DFT results

r²SCAN gives Ni6As2P in #174 (remark: doubtful: it includes the strain energy of another functional's geometry) an energy of mixing ΔE_mix (reference states: Ni2P and Ni2As, both in space group P-62m) of 3.869 meV atom⁻¹.